Computed values

(31-41) TB in hcp-Hf by PBEsol + Landauer transport (remark: the same calculation in r2SCAN missed its lab check) → specific resistance 2.82 fΩ m², mean electron reflection probability 59.6 %, Landauer conductance per area 0.2116 ×10¹⁵ S/m²
monoclinic HfO2 in P21/c, In on Hf's site next to Lu on Hf's site, net spin 0 μB at charge 0 and 1 μB at charge -1 by DD-r²SCAN (remark: one charge is never the lowest (negative U); such values missed their lab check) → relaxation energy (charge -1, from the geometry of charge 0) 4.39 eV
gaseous O2, name: oxygen by G0W0@ωB97X-D3(BJ)//ωB97X-D3(BJ) (remark: not checked against measurements) → binding energy of occupied level 7 (counted from the highest, with levels of like energy grouped) 27.4 eV, binding energy of occupied level 8 (counted from the highest, with levels of like energy grouped) 37.8 eV, binding energy of occupied level 9 (counted from the highest, with levels of like energy grouped) 39.2 eV
amorphous In-Ga oxide (In:Ga = 2:1), O atom (neighbours In at 2.03 Å (which has 4 O), In at 2.04 Å (4 O), In at 2.12 Å (6 O); 1.82 Å from the defect) at an O vacancy (charge +2; the missing O was bonded to 3 In and 1 Ga; nearest metals In at 2.3 Å, Ga at 2.4 Å, In at 2.5 Å, In at 3.2 Å and Ga at 3.5 Å) by HSE06 ΔSCF on r²SCAN geometries (remark: not checked against measurements; a learned potential made the glass; without the cell's charged background, about 0.2 eV higher per unit of positive charge) → core-level O 1s binding-energy shift (relative to its element's mean in the defect-free film) 0.69 eV
rupture of the silicon–carbon bond of the low-k organosilicate model compound Si(OH)3-CH3 by HF in an aqueous medium, 1 further explicit water, etchant at 1 mol/L, an alternative to the lowest path found, dissociative path by PBE0-D3(BJ)/SMD//B3LYP-D4 (remark: this method missed its lab check; rough, as a constrained structure stands in for a saddle) → Gibbs energy barrier at 25 °C (largest rise from the reactants or any minimum reached first) 180.2 kJ/mol
gas-phase ligand exchange Co(EtCp)2 + AlH3 → CoH(EtCp) + AlH2(EtCp) by PW6B95-D3(BJ)//ωB97X-D3(BJ) (remark: not checked against measurements) → transition-state enthalpy at 298 K (relative to the separated reactants, quartet path, step 1 of 2) -12.7 kJ/mol
reaction SiH3Cl* → SiH2Cl* + H* on Si-terminated tetragonal MoSi2(112) precovered with 9.7 CO per nm², lateral cell area: 1.24 nm² by harmonic transition-state theory on optB88-vdW//rev-vdW-DF2 (remark: the same calculation in rev-vdW-DF2 missed its lab check on clean surfaces' barriers; the layer has a lower arrangement that the search missed; the surface itself rearranges; counts from the reactant's rearranged layer; the top may be too high, as its layer is in a higher form than the reactant's; may include a further rebuilding of the surface) → log10 of the reaction probability per collision from the gas (300 °C, if the layer doesn't block it) -19.2
Cl-terminated Si(100)-(2×1) (one Cl per dimer atom), etch step (*O)2(*SiCl)SiCl → the surface without it + SiCl2(g) (SiCl2 leaving, with its neighbour's Cl; O inserted in two of its back bonds), 1.18 nm² slab model by r²SCAN+rVV10 (remark: this method missed its lab check on desorption; for the first to leave a perfect terrace; other bonds change too) → reaction energy (to the separated products) 3.62 eV